HfZnAl2 (P4/mmm), cadmium on the zinc site (Cd_Zn), 1 out of 8 by r²SCAN => lattice constant a 4.067 Å, lattice constant c 4.002 Å, mean distance from the doped site to its 12 nearest neighbours 2.902 Å, change in volume per atom 1.288 %
KMgAuSe2 (P2/c) by r²SCAN => lattice constant a 7.339 Å, lattice constant b 5.658 Å, lattice constant c 6.932 Å
Sc2FeAg (P4/mmm) by r²SCAN => lattice constant a 3.143 Å, lattice constant c 7.047 Å, density 6.052 g/cm³, mean distance to the nearest neighbour 2.760 Å, shortest distance between two atoms 2.676 Å
Ta2Nb4CN5 (P-6m2), Sb substituting for N (site 1 of 3), 1 in 20 by r²SCAN => lattice constant a 2.999 Å, lattice constant c 17.55 Å, mean distance from the doped site to its 6 nearest neighbours 2.487 Å, change in volume per atom 4.184 %
thortveitite (Sc2Si2O7) (C2/m), nickel on the scandium site (Ni_Sc), 1 out of 6 by r²SCAN => lattice constant a 6.471 Å, lattice constant b 8.460 Å, lattice constant c 4.677 Å, mean distance from the doped site to its 6 nearest neighbours 2.031 Å, change in volume per atom -1.763 %
SnGe4SSe4 (R3m), aluminum on the tin site (Al_Sn), 1 out of 4 by PBEsol => lattice constant a 3.916 Å, lattice constant c 50.79 Å, mean distance from the doped site to its 3 nearest neighbours 2.287 Å, change in volume per atom 0.827 %
CaMnRuGe2 (I-4m2), zirconium on the calcium site (Zr_Ca), 1 out of 5 by r²SCAN => lattice constant a 4.015 Å, lattice constant c 10.85 Å, mean distance from the doped site to its 16 nearest neighbours 3.228 Å, change in volume per atom -2.374 %
CsAuZnSe2 (Cmme) by r²SCAN => lattice constant a 6.335 Å, lattice constant b 13.82 Å, lattice constant c 6.690 Å
EuZn2Sb2 (P-3m1), indium on the zinc site (In_Zn), -2% biaxial strain in the (0001) plane (indexed on the ordered cell), 1 in 12 by PBEsol => lattice constant a 4.388 Å, lattice constant c 7.438 Å, mean distance from the doped site to its 4 nearest neighbours 2.820 Å, change in volume per atom 0.608 %
Zr3Pt2AuAl3 (P31m), Fe substituting for Pt, 1 in 6 by r²SCAN => lattice constant a 7.099 Å, lattice constant c 3.678 Å, mean distance from the doped site to its 9 nearest neighbours 2.660 Å, change in volume per atom -1.145 %
PbTe3 (P4/nmm) by r²SCAN => lattice constant a 4.497 Å, lattice constant c 13.34 Å
LuCd8S9 (R3m), distant pair by r²SCAN => lattice constant a 12.63 Å, lattice constant c 20.50 Å, shortest distance between the two Lu atoms 6.797 Å
CeNi2Al3 (P6/mmm), strontium on the cerium site (Sr_Ce), 1 out of 6 by r²SCAN => lattice constant a 5.282 Å, lattice constant c 4.016 Å, mean distance from the doped site to its 18 nearest neighbours 3.266 Å, change in volume per atom 1.061 %
Pb5Sn2Se7 (C2/m), iodine on the selenium site (I_Se) (site 4 of 4), 1 out of 14 by r²SCAN => lattice constant a 7.595 Å, lattice constant c 4.404 Å, mean distance from the doped site to its 6 nearest neighbours 3.342 Å, change in volume per atom 3.126 %
BaAu8Cu4 (C2/m) by PBEsol => lattice constant a 10.53 Å, lattice constant b 9.114 Å, lattice constant c 5.286 Å
SrAu11Cu (P-1) by r²SCAN => lattice constant a 5.592 Å, lattice constant b 7.092 Å, lattice constant c 7.235 Å